At the r2SCAN level, diffusion of the pair of substitutional C and a vacancy on Si sites along the (011) twin boundary in C54 TiSi2 (with a the shortest axis and c the longest) (remark: not checked against measurements) shows a segregation energy from the same defect in bulk TiSi2 (negative if bound) of 0.04 eV.